DFT results

Crystal	Space group	Theory	Formation energy per atom [eV per atom]
MoSn₂	Fddd	r²SCAN	0.06
Ga₂PN	Amm2	RPA@r2SCAN	-0.01